Simulation summary

1. isolated neutral Mg–Kr atom pair, lowest electronic state found, relative to the separate atoms: scalar-relativistic r2SCAN (remark: not checked against measurements) interaction energy at a separation of 3 Å 0.281 eV, interaction energy at a separation of 3.25 Å 0.154 eV, interaction energy at a separation of 3.5 Å 0.078 eV, interaction energy at a separation of 3.75 Å 0.036 eV
2. isolated neutral C–Y atom pair, lowest electronic state found, relative to the separate atoms: scalar-relativistic ωB97M-V (remark: not checked against measurements) interaction energy at a separation of 0.9 Å 64.65 eV, interaction energy at a separation of 1 Å 37.71 eV, interaction energy at a separation of 1.1 Å 21.39 eV, interaction energy at a separation of 1.2 Å 11.52 eV, interaction energy at a separation of 1.3 Å 5.556 eV, interaction energy at a separation of 1.4 Å 1.881 eV
3. isolated neutral Ne–Ag atom pair, lowest electronic state found, relative to the separate atoms: scalar-relativistic Hartree-Fock (remark: not checked against measurements) interaction energy at a separation of 1.8 Å 2.751 eV, interaction energy at a separation of 2 Å 1.346 eV, interaction energy at a separation of 2.2 Å 0.712 eV, interaction energy at a separation of 2.4 Å 0.403 eV, interaction energy at a separation of 2.6 Å 0.240 eV, interaction energy at a separation of 2.8 Å 0.149 eV
4. isolated neutral P–Mo atom pair, lowest electronic state found, relative to the separate atoms: scalar-relativistic CCSD(T) (remark: not checked against measurements) interaction energy at a separation of 1.2 Å 43.29 eV, interaction energy at a separation of 1.3 Å 27.14 eV, interaction energy at a separation of 1.4 Å 16.11 eV, interaction energy at a separation of 1.5 Å 8.752 eV, interaction energy at a separation of 1.6 Å 3.889 eV, interaction energy at a separation of 1.8 Å -1.170 eV
5. isolated neutral V–Pd atom pair, lowest electronic state found, relative to the separate atoms: scalar-relativistic CCSD(T) (remark: not checked against measurements) interaction energy at a separation of 1.3 Å 24.47 eV, interaction energy at a separation of 1.4 Å 13.84 eV, interaction energy at a separation of 1.5 Å 7.392 eV, interaction energy at a separation of 1.6 Å 3.529 eV
6. isolated neutral Cd–Lu atom pair, lowest electronic state found, relative to the separate atoms: scalar-relativistic Hartree-Fock (remark: not checked against measurements) interaction energy at a separation of 0.9 Å 400.2 eV, interaction energy at a separation of 1 Å 249.0 eV, interaction energy at a separation of 1.1 Å 160.1 eV, interaction energy at a separation of 1.2 Å 105.6 eV, interaction energy at a separation of 1.3 Å 70.86 eV, interaction energy at a separation of 1.4 Å 48.22 eV
7. an isolated pair of neutral C and In atoms, lowest electronic state found, relative to the separate atoms: scalar-relativistic ωB97M-V (remark: not checked against measurements) interaction energy at a separation of 0.45 Å 844.5 eV, interaction energy at a separation of 0.5 Å 631.4 eV, interaction energy at a separation of 0.6 Å 355.1 eV, interaction energy at a separation of 0.7 Å 204.5 eV, interaction energy at a separation of 0.8 Å 122.4 eV, interaction energy at a separation of 0.9 Å 75.97 eV
8. isolated neutral Ne–Lu atom pair, lowest electronic state found, relative to the separate atoms: scalar-relativistic Hartree-Fock (remark: not checked against measurements) interaction energy at a separation of 3.25 Å 0.093 eV